According to r²SCANh, a Li-on-Au substitution (Li(Au)) in cubic Zr3Au2Al (space group Fd-3m) (1 out of 8) (remark: doubtful: the moment doesn't fit the electron count, so bands are partly filled on this k-mesh) has a theoretical HOMO-LUMO energy gap ΔEHL of 0.000 eV, a total spin magnetic moment of the cell of 0.750 Bohr magnetons and a highest spin magnetic moment among all atomic sites of 0.235 Bohr magnetons. According to HSE06, a Be-on-Sb substitution (Be(Sb)) (next to 3 Se and 3 Te) in rhombohedral Sb2Se2Te (space group R3m) (dopant: Be, 25%) has a theoretical largest spacing between adjacent energy levels near the Fermi level of 0.676 eV and a theoretical HOMO-LUMO energy gap ΔEHL of 0.000 eV. According to PBEsol, tetragonal LaScAl2(110) surface (space group P4/mmm) (12.5 Å thick layer) has a WF of 3.3 eV. At the r²SCAN+SOC level, neutral antisite Nb on the Zr sublattice (Nb(Zr)) in tetragonal ZrNbRu2 (space group P4/mmm) (calculated in a cell of 32 atoms) shows a D(E) averaged from about 0.4 eV below to about 0.4 eV above EF of 0.796 states/eV per atom. According to MACE-MPA-0 (machine-learned potential), tetragonal LaFeCoB2 (space group I-4m2) has a C44 of 38.67 GPa, a Poisson's ratio (Voigt–Reuss–Hill average) of 0.271, a polycrystalline longitudinal elastic wave velocity vl of 5.339 km s⁻¹, a polycrystalline transverse sound velocity of 2.994 km s⁻¹ and a θD from elastic constants of 419.6 K. According to mBEEF, a neutral Na vacancy defect (Vac(Na)) in orthorhombic Na2CdBr4 (space group Cmmm) (calculated in a cell of 28 atoms) has a total spin magnetic moment of the cell of 0.999 Bohr magnetons and a highest spin magnetic moment among all atomic sites of 0.078 Bohr magnetons. At the SCAN level, a neutral Rh interstitial in SrRhCoO6 (space group P312) (27-atom cell, from the pure elements) (remark: doubtful: it includes the strain energy of another functional's geometry) shows an energy of formation of -2.3 eV. According to PBEsol, tetragonal AgPd2Bi (space group P4/mmm) (remark: doubtful) has a D(E) averaged from about 0.4 eV below to about 0.4 eV above EF of 0.405 states/eV per atom.